Crystal, Symmetry, Case, Method, Remark, Result, experiment
Rh2Si, Pnma, "antisite Si on the Rh sublattice, 4c Rh position, closest atom Si at 2.47 Å", r²SCAN + defect scattering theory, not checked against measurements, residual resistivity in the dilute limit (averaged over directions) 57.2 μΩ cm per at.%; residual resistivity in the dilute limit (along a) 65.2 μΩ cm per at.%; residual resistivity in the dilute limit (along b) 63.3 μΩ cm per at.%; residual resistivity in the dilute limit (along c) 43.1 μΩ cm per at.%, -
perovskite BaTiO3 with 1 Zr for Ti in 8 formula units, -, "stress-free, space group R3m, pseudocubic axes a ≤ b ≤ c", r²SCAN+rVV10, not checked against measurements; includes local shifts around the defects, mean polar displacement of Ti along a 0.108 Å; mean polar displacement of Ti along b 0.108 Å; mean polar displacement of Ti along c 0.108 Å, -
short-circuited TiN(111)/Pca2_1-Hf0.5Zr0.5O2(001)/TiN(111) heterostructure with each electrode terminated by its Ti plane, -, "8 cation planes thick, ordered alloy, rock-salt TiN strained to fit the film, abrupt single-domain model, polarization counted from cubic fluorite, with 1 O added for each outermost cation at its top interface, polarized toward the top interface", r²SCAN+rVV10, "not checked against measurements; a band edge is near the Fermi level in r2SCAN+rVV10, so carriers may spill into the film", out-of-plane electric field in the film (negative if it opposes the polarization) -3.4 MV/cm, -
non-crystalline InGaZnO4, -, "O atom (bonded to 1 In, 1 Ga and 2 Zn; 2.65 Å from the defect) at an O vacancy holding one H (charge -1; as H on metal; the missing O was bonded to 2 In, 1 Ga and 1 Zn; nearest metals In at 1.6 Å, In at 2.0 Å, Zn at 2.2 Å, Ga at 3.3 Å and Ga at 3.4 Å)", r2SCAN meta-GGA, "not checked against measurements; a learned potential made the glass; metals trap two of the electrons, and in HSE06 such forms are almost never as stable as charge +1; without the cell's charged background, about 0.2 eV higher per unit of positive charge; with the core hole its sign may differ", initial-state O 1s binding-energy shift (relative to its element's mean in the defect-free film) -0.02 eV; initial-state O 1s binding-energy shift (relative to the same atom without the defect) 0.16 eV, -
anatase titanium(IV) oxide, -, Pt at the Ti position, r²SCAN with HSE06 band edges, "spin-orbit coupling matters here, and is left out; less sure for a partly filled d or f shell; a charge may not be stable; the host's gap is unsure", transition level above valence band (+2/+1) 1.11 eV; transition level below conduction band (+2/+1) 2.52 eV; transition level above valence band (+1/0) 1.30 eV; transition level below conduction band (+1/0) 2.33 eV, -
a-SiO2 (4.1 Si-CH3/nm²), -, surface O atom (bonded to 2 Si; 1.6 Å below the surface's top heavy atom; one of 14 alike), PBEsol ΔSCF on r²SCAN+rVV10 geometries, "its lab check passed, but had no case like this; one small patch, and a learned potential made the glass", "core-level O 1s binding energy (from the vacuum level, calibrated to one measured line) 537.08 eV; core-level O 1s binding-energy shift (relative to the substrate's own line) -0.23 eV", -
parallel bilayer of InSe with its upper layer shifted 1/6 of the cell's long diagonal from AbbA AbbA stacking, -, "sites lettered from the bottom, anions in capitals, AbbA BccB is at 1/3", r²SCAN+rVV10, not checked against measurements, energy relative to AbbA BccB stacking 55.09 meV per unit cell; interlayer spacing between the facing atomic planes 3.564 Å; electrostatic potential step (vacuum above minus below) 0.8 mV, -
isolated neutral Br–Xe atom pair, -, "spin-polarized (unrestricted), lowest state found", scalar-relativistic r²SCAN, -, net number of unpaired spins (2.2 Å apart) 1; net number of unpaired spins (2.4 Å apart) 1; net number of unpaired spins (2.6 Å apart) 1; net number of unpaired spins (2.8 Å apart) 1; net number of unpaired spins (3 Å apart) 1, -
S at the Σ5 (310)[001] symmetric tilt grain boundary in bcc Mo, -, "most stable interstitial site, one solute atom per 0.78 nm²", r2SCAN meta-GGA, this method missed its lab check, segregation energy from a substitutional site in bulk Mo (negative if bound) -2.25 eV, -
"GaAs(110), with one OH on each top Ga and one H on each top As", -, "etch step *Ga + *AsH + HF(g) + HF(g) → *Ga-F + *AsH-H + HF(g) (HF splitting its H-F bond over Ga and AsH, with a second HF as the proton's relay), 1.35 nm² supercell", ωB97M-V//r²SCAN+rVV10, "not checked against measurements; a better way to the gas may need less; the surface is metastable, as it has a lower form", desorption energy of the gaseous product 0.47 eV, -
substitutional nitrogen pair on neighboring Se sites in opposite sublayers of substrate-free monolayer WSe2 (2H phase), -, -, HSE06 hybrid DFT, "such sites, shapes and spins missed their lab check", net spin moment (charge 0) 0.0 μB; net spin moment (charge -1) 1 μB; net spin moment (charge -2) 0.0 μB, -
pristine W(110), -, "reaction Hf(NMe2)4 → Hf(NMe2)3* + NMe2* (Hf(NMe2)4 = tetrakis(dimethylamido)hafnium) at a full inhibitor layer of 3-hexyne (bound by hexyne → C6H9* + ½ H2; 3.4 per nm²), less one molecule per cell,, lateral cell area 1.48 nm², under 10 Pa of gas", transition-state theory on optB88-vdW//r²SCAN+rVV10, "not checked against measurements; the product can fall back, so it assumes a further step that takes 1 s; with estimated vibrations", "log10 of the net rate per site in s⁻¹, ignoring competing reactions (150 °C) -16.2; log10 of the net rate per site in s⁻¹, ignoring competing reactions (250 °C) -16.9; log10 of the net rate per site in s⁻¹, ignoring competing reactions (350 °C) -17.3", -
a-Si3N4 with 4.3 NH2/nm² and 4.3 NH/nm², -, "reaction N-H* + RuO4 → N-RuO3(OH)*, lateral cell area 1.16 nm², under 10 Pa of gas", transition-state theory on rev-vdW-DF2//r²SCAN+rVV10, "this method missed its lab check on sticking probabilities; a lower path may exist; a spin crossing wasn't calculated; an electron probably moves on adsorption; its edge-sharing tetrahedra may be unusually reactive; its electronic state is in doubt; one patch of a glass that a learned potential made; the product can fall back, so it assumes a further step that takes 1 s; the slab has a lower form; with estimated vibrations", "log10 of the net rate per site in s⁻¹, ignoring competing reactions (150 °C) -13.2; log10 of the net rate per site in s⁻¹, ignoring competing reactions (250 °C) -13.3; log10 of the net rate per site in s⁻¹, ignoring competing reactions (350 °C) -13.2; log10 of the net rate per site in s⁻¹, ignoring competing reactions (450 °C) -13.2", -
gas-phase reaction TiBr4 + NH3 → TiBr3(NH2) + HBr, -, -, r²SCAN-D4//PBE0-D3(BJ), not checked against measurements, reaction enthalpy at 298 K 68.1 kJ/mol, -
"Al-doped, O-deficient anatase TiO2 (2 Al_Ti + 1 V_O in 8 f.u.)", -, "lowest arrangement found, (001) film at 0% biaxial strain, space group P-1", r²SCAN+rVV10, not checked against measurements; the anatase cell is partly reconstructed, effective coordination number of Ti 5.4; largest displacement of Ti from its ideal site 0.50 Å; largest displacement of O from its ideal site 1.28 Å, -
substrate-free 1L 2H-WTe2 with one O adatom, -, -, HSE06 hybrid DFT, the same atoms are lower as another defect; not checked against measurements, binding energy of the free neutral atom to the sheet (positive if bound) 2.40 eV, -
(110) facet of ZnF2, -, "reaction Zn* + 2 F* + 2 SiCl4(g) → Zn vacancy + ZnCl2(g) + 2 SiFCl3(g) at a top Zn atom (originally bonded to 5 F), 1.65 nm² supercell", ωB97M-V//r²SCAN+rVV10, r2SCAN+rVV10 missed its lab check on which materials etch, overall reaction energy per atom removed 1.46 eV, -
elemental silicon-I, -, "Au interstitial, net charge +1 per defect, number density 1 x 10^20/cm^3, scattering by free charge carriers excluded", HSE06 (partly with r²SCAN force constants) + T-matrix and Boltzmann transport, "the same calculation in r2SCAN missed its lab check on dopants that give free carriers; from a small supercell, whose images affect the defect strongly; rough, as an atom is too loosely held to be harmonic", mean phonon-defect scattering rate (1 THz) 1.7 ns⁻¹; mean phonon-defect scattering rate (1.5 THz) 27 ns⁻¹; mean phonon-defect scattering rate (2 THz) 610 ns⁻¹; mean phonon-defect scattering rate (3 THz) 46 ns⁻¹; mean phonon-defect scattering rate (4 THz) 130 ns⁻¹; mean phonon-defect scattering rate (6 THz) 120 ns⁻¹, -
vanadium disilicide (VSi2), P6222, "(10-13) facet, outer planes as cut: Si2/V/Si2/Si at depths of 0.0/0.3/0.6/0.9 Å", r²SCAN+rVV10//rev-vdW-DF2, not checked against measurements, work function 4.53 eV, VSi2 (P6222): work function = 3.2 eV (298 K)
gaseous dmp⁺, -, "singlet, rearranged, cation of: 3-dimethylaminopropyl radical", ωB97X-D3(BJ), -, Hirshfeld charge on the N atom 0.04 e, -
hydrogen interstitial (H_i) in amorphous Ga-Zn oxide with Ga:Zn = 1:1, -, S2 (162-atom structural model), r²SCAN + transition-state theory, "a learned potential made the glass; the activation energy is too high, to judge by measurements", "log10 of the defect's diffusivity in cm²/s (charge +1, at 100 °C) -16.1; log10 of the defect's diffusivity in cm²/s (charge +1, at 200 °C) -12.9; log10 of the defect's diffusivity in cm²/s (charge +1, at 300 °C) -10.9; log10 of the defect's diffusivity in cm²/s (charge +1, at 400 °C) -9.5", -
"(Ga, Cl) co-doped rutile TiO2 with 1 Ga replacing Ti and 1 Cl replacing O in 8 formula units", -, "most stable configuration found, cell and ions fully relaxed, Cm symmetry", DD-PBE0 on r²SCAN+rVV10 geometries, not checked against measurements, calculated band gap 3.49 eV, -
surface-bound SiBr4 on silicon-terminated Mo3Si(110), -, -, rev-vdW-DF2, -, shortest bond from adsorbate Br to surface Mo 2.90 Å; longest Br-Si bond length within the adsorbate 2.27 Å, -
"HfCp2Me2 adsorbed on TiN(111), with a full layer of O in the places of the next N", -, molecularly adsorbed at 1.08 per nm², rev-vdW-DF2, not checked against measurements; an idealized termination; a bond of the surface opens, adsorption energy (negative if bound) -0.61 eV, -
water attack facilitated by H3PO4(aq) on the SiN_x model cluster Si(NHSiH3)F2-NHSiH3 with rupture of the Si–N bond, -, "3 additional explicit water molecules, 1 M etchant, associative mechanism", r²SCAN-D4/SMD//B3LYP-D4, "this method missed its lab check; in ωB97M-V/SMD it lies below a neighboring minimum, so is no barrier from that side", "Gibbs energy of the fifth transition state relative to the separated reactants (H transfer, 25 °C) -35.3 kJ/mol", -
otherwise adsorbate-free Si(001) 2×1 surface with one Sb atom in the subsurface directly under the adsorption site, -, "reaction H* + H* → H2(g) (recombinative desorption) at the two atoms of one dimer (Si-H and Si-H), 2.36 nm² supercell", HSE06-D3(BJ)//r²SCAN+rVV10, not checked against measurements, "reaction energy (to the separated products) 2.12 eV; reaction energy (to the adsorbed products, before desorption) 2.03 eV; desorption energy of the gaseous product 0.10 eV", -
(CH3)2NNH2 adsorbed on the Cu(111) surface, -, -, detailed balance with unit sticking on r²SCAN+rVV10//rev-vdW-DF2, the same calculation in rev-vdW-DF2 missed its lab check on binding energies, log10 of the desorption rate constant in s⁻¹ (200 °C) 5.6; log10 of the desorption rate constant in s⁻¹ (300 °C) 7.6; log10 of the desorption rate constant in s⁻¹ (400 °C) 9.0, -
monoclinic (P21/c) Hf0.5Zr0.5O2 with Gd on 12.5% of the cation sites and Ta on 12.5% of the cation sites, -, "stress-free, one quasi-random Hf12Zr12Gd4Ta4O64 cell", r²SCAN+rVV10, not checked against measurements, mean optical permittivity 4.80, -
gaseous Ir(EtCp)(cod), -, "10 Pa in 100 Pa of N2, cod: 1,5-cyclooctadiene", unimolecular rate theory on PBE0-D3(BJ), the same calculation in ωB97M-V missed its lab check on main-group rates; faster routes may be missing, log10 of an upper bound on the total one-step unimolecular decomposition rate in s⁻¹ (100 °C) -26.7; log10 of an upper bound on the total one-step unimolecular decomposition rate in s⁻¹ (200 °C) -16.9; log10 of an upper bound on the total one-step unimolecular decomposition rate in s⁻¹ (300 °C) -10.6; log10 of an upper bound on the total one-step unimolecular decomposition rate in s⁻¹ (400 °C) -6.1; temperature at which an upper bound on the total one-step unimolecular decomposition rate reaches 0.01 s⁻¹ 530 °C, -
the gas-phase dissociation InF(NH2)2 → InF(NH2) + NH2, -, -, PBE0-D3(BJ)//ωB97X-D3(BJ), not checked against measurements, bond dissociation energy at 0 K 2.83 eV, -
dissociation step *CNH2 → *NH2 + *C on the Si-terminated (10-12) facet of TaSi2, -, -, rev-vdW-DF2, -, C-N distance in the transition state (breaking bond) 2.15 Å; magnitude of the transition state's imaginary frequency (rigid slab) 370 cm-1; net Bader charge on the adsorbate in the transition state -2.26 e; zero-point correction to the forward barrier -0.08 eV, -
elementary step CH3CH2C(O)CHCHCHCH* + O* → CH3CHC(O)CHCHCHCH* + OH* on Ni(111), -, -, rev-vdW-DF2, "not checked against measurements; close to its periodic image, so may depend on the cell's size", reaction energy (each species adsorbed separately) 0.04 eV, -